FePt2Ni, film, in (100) orientation,, ≈9 Å thick, Fe → Co substitution at the outermost Fe sites; HSE06; theoretical band gap: 0.00 eV
BeHg3Te4(100) slab (I-42m), t_film = 6.3 Å; r2SCAN; theoretical band gap: 1.27 eV
Hf3Co2Si3 (Cmcm); SOGGA; theoretical band gap: 0.00 eV
Ca5Zn4Ga(101) slab (P4/mmm), t_film = 14.2 Å; PBEsol; theoretical band gap: 0.00 eV
Sr2CuGa(11-20) slab (R3m), t_film = 6.5 Å; HSE06; theoretical band gap: 0.00 eV
NbW2Mo3(010) slab (Cmmm), t_film = 14.2 Å; HISS; theoretical band gap: 0.00 eV
Fe5Si (Cmmm); HSE06; theoretical band gap: 0.00 eV
Pt8Ag(0001) slab (P-31m), t_film = 13.6 Å; rVV10; theoretical band gap: 0.00 eV